| Crystal | Functional | Remark | Relative stability of substitutional B (energy above the lowest-energy B state there) [eV] | Energy of interstitial B above the most favourable B configuration there [eV] |
|---|---|---|---|---|
| grain boundary diffusion of B along the Σ5 (210)[001] symmetric tilt grain boundary in fcc Rh | PBEsol | the same calculation in r2SCAN missed its lab check | 1.02 | 0.00 |